DFT results

Compound	Space group	Case	Theory	Remark	Electron affinity [eV]	measured
AlAsN2O	Cc, monoclinic	(010) surface, slab thickness = 8.7 Å	HSE06@PBE	-	3.73	-
TiHfO4	P2_1/m, monoclinic	(010) surface, slab thickness = 5.8 Å	DFT-PBEsol	-	3.42	-
β-GaSe	P6_3/mmc, hexagonal	ultrathin sheet, N = 3 layers	MS2	-	3.81	GaSe (phase not stated): electron affinity 3.35 eV
Mo3WO12	Cm, monoclinic	ultrathin sheet, N = 2 layers	HSE06@PBE	doubtful	7.02	-